Simulation summary

r2SCAN+rVV10 gives C$_2$H$_6$SeSCl$_2$ [P2$_1$, #4] (remark: without LO-TO splitting) a top zone-centre optical mode of 3165 cm^-1.